First-principles data

formula	space group	case	method	surface formation energy [J/m²]
RhSi	P2_1/c	(10-2) facet, terminated by Si over Rh	r2SCAN	1.5
wurtzite MgTe	P6_3mc	(10-10) facet, terminated by MgTe over MgTe	r2SCAN+rVV10	0.4
Be2PN3	Cmc2_1	(100) facet, terminated by Be over N	r2SCAN	1.7
LaRh2Ge2	I4/mmm	(103) facet, terminated by Rh over Ge	r2SCAN	1.2
Sc4TiN5	I4/mmm	(110) facet, terminated by Sc4TiN5 over Sc4TiN5	r2SCAN	1.3
Li3PrBi2	P-3m1	(01-11) facet, terminated by half a plane of Li over Li and Bi	r2SCAN	0.5
Hf2NbSb	P4/mmm	(001) facet, terminated by half a plane of Sb over Hf	r2SCAN	1.1
ErIrGa	Pnma	(001) facet, terminated by Er over Ir	r2SCAN	1.6
Ba2Ca(BO3)2	C2/m	(11-2) facet, terminated by O over O and Ba	r2SCAN	0.6
Na2TeO3	P2_1/c	(100) facet, terminated by O over Na2TeO	r2SCAN	0.2
HgBeS2	I-42d	(101) facet, terminated by half a plane of S over Hg	r2SCAN	0.7
La3BeInS7	P6_3	(10-10) facet, terminated by half a plane of In over S	r2SCAN	0.7